Calculated properties

Crystal	Case	Functional	Remark	C_Q (e²qQ/h) of ²H [MHz]	Quadrupolar asymmetry
amorphous InGaZnO4	H atom (of a hydroxyl; nearest O at 0.969 and 2.42 Å; its O has Ga at 2.11 Å (which has 5 O), Zn at 2.11 Å (6 O), In at 2.19 Å (5 O)) at interstitial H (charge +1; as a hydroxyl; nearest metals Ga at 2.6 Å, In at 2.6 Å, Zn at 2.6 Å, Zn at 2.9 Å and Ga at 3.2 Å)	LAK on r²SCAN geometries	such values missed their lab check, which had only other elements; a learned potential made the glass; includes a lasting rearrangement of the glass	0.290	0.04